DFT results

Formula  Symmetry  Case  Functional  Remark  Result  observed
titanium rhodium cobalt germanide TiRhCoGe  R3m, #160  biaxially strained by -0.8% in the (0001) plane  HSE06  -  magnetic moment 0.00 Bohr magnetons per atom  -
Cu$_2$SiSe$_3$  Cc, #9  biaxially strained by +3% in the (100) plane  HSE06  -  calculated direct band gap 1.207 eV; median photon energy of the optical transitions 4.599 eV  -
Fr$_3$KBrCl$_3$  Amm2, #38  -  HSE06+BSE  -  reflectance R at λ = 589 nm 7.547 %; index of refraction at 589 nm 1.758  -
Sr-Mg-La compound SrMg$_2$La  Fm-3m, #225  -  PET-OMat-S (machine-learned potential)  -  K$_0$ 26 GPa  -
Ba-La-Pt compound BaLaPt  P4/nmm, #129  -  BLYP  -  enthalpy of formation -0.90 eV per atom  -
iron indium silicide Fe$_5$In$_2$Si  Fmmm, #69  -  PET-OMat-S (machine-learned potential)  not the ground state  enthalpy of formation 0.05 eV per atom  -
YScCO  R-3m, #166  -  SevenNet-0 (machine-learned potential)  -  single-crystal elastic constant C44 49.60 GPa; ν$_{VRH}$ 0.321; aggregate compressional wave velocity V$_P$ 7.035 km/s; speed of sound (shear waves, polycrystal) 3.609 km/s; Debye temperature from elastic constants 481.7 K  -
Ca$_2$Li$_2$STeF$_2$  P4mm, #99  -  rev-vdW-DF2  -  atomic volume 17.6 Å^3/atom  -
TaSn  I4/mmm  on the lattice of VSn  PBEsol  -  DOS within ~0.2 eV of E$_F$ 0.793 states/eV per atom; Fermi-surface average of v$_F$ 3.964 10⁵ m/s  -
Gd3S2F4  I4/mmm  -3% uniaxial strain along [001]  r2SCAN  doubtful: the average over energy may be far from the value at the Fermi level itself, and can even change the other way  DOS within ~0.2 eV of E$_F$ 1.229 states/eV per atom  -
Pu-In compound PuIn$_2$  Fd-3m, #227  -  rMS-RPBEl  -  enthalpy of formation -0.28 eV per atom  -
Mg-Pd-Ga-Al compound Mg$_3$PdGa$_2$Al$_3$  P-62m, #189  -  PET-MAD-S 1.6 (machine-learned potential)  without LO-TO splitting  highest Γ-point phonon frequency 310 cm⁻¹  -
SbTe$_3$  Cmcm, #63  -  HSE06  -  DOS within ~0.2 eV of E$_F$ 0.322 states/eV per atom  -
FeIr4  C2/m  -  r2SCAN  -  DOS within ~0.4 eV of E$_F$ 0.755 states/eV per atom; maximum atom-resolved spin moment 3.086 μB  -
lanthanum gold oxide LaAuO$_2$  Pnnm, #58  biaxially strained by +1.5% in the (010) plane  AM05  doubtful  harmonic mean of the directional hole effective masses 1.022 mₑ  -
ordered AuBr$_{0.5}$I$_{0.5}$  -  two-dimensional structure  PBEsol  doubtful  electron affinity χ 5.16 eV  -
ordered Ba$_{0.5}$Sr$_{0.5}$In  R3m, #160  -  WC  -  atomic volume 36.9 Å^3/atom  -
Er-Zr-Co compound ErZrCo$_2$  Fm-3m, #225  biaxially strained by -3% in the (110) plane  MACE-MPA-0 (machine-learned potential)  -  elastic strain energy 17.04 meV atom⁻¹; mean in-plane stress σ$_∥$ (positive = tensile) -5.599 GPa  -
Mn-Rh-Ga compound MnRh$_2$Ga  Fm-3m, #225  -  N12-SX  -  DOS within ~0.2 eV of E$_F$ 0.391 states/eV per atom; spin polarization near E$_F$ 49.60 %; maximum atom-resolved spin moment 3.765 μB  -
MnFe5Co2  Pmmm  on the lattice of MnFe5Pd2  vdW-DF2  -  DOS within ~0.2 eV of E$_F$ 0.880 states/eV per atom; spin polarization near E$_F$ -42.67 %; maximum atom-resolved spin moment 3.252 μB  -
barium niobium oxide BaNb$_2$O$_6$  Pmma, #51  -  r2SCAN  -  lattice parameter a 10.51 angstrom; length of lattice vector b 3.923 angstrom; c-axis lattice parameter 6.159 angstrom; density 5.484 g/cm³; mean nearest-neighbour (NN) spacing 2.053 angstrom; shortest Ba–neighbor distance in the first coordination shell 2.796 angstrom  BaNb2O6 (phase not stated): density 5.44 g/cm³
ordered HfSe$_{0.75}$S$_{0.25}$  C2, #5  -  r2SCAN  -  K$_0$ 143 GPa  -
titanium niobium nitride Ti$_4$NbN$_4$  I4/m, #87  -  rev-vdW-DF2  -  enthalpy of formation -1.75 eV per atom  -
strontium copper nickel phosphide SrCuNiP$_2$  C2, #5  -  r2SCAN  -  calculated band gap 0.00 eV  -